DFT results

* HgCu₂GeTe₂SSe (Cm), +1.2% strain applied along the [001] axis: DFT (PBEsol) lowest optical phonon at the zone centre (negative if imaginary) 30.92 cm⁻¹
* pyrite-type SnO₂ (Pa3̄): PET-OMAD-S (machine-learned potential) shear modulus (Hill average) 101.2 GPa, Young's modulus (Hill average) 260.3 GPa, elastic constant C11 324.7 GPa, elastic constant C12 141.9 GPa, elastic constant C44 108.3 GPa, Poisson's ratio (Hill average) 0.286 [lab value: SnO2 (P42/mnm): shear modulus 101.7 GPa, Young's modulus 263 GPa (298 K), Poisson's ratio 0.29 (298 K)]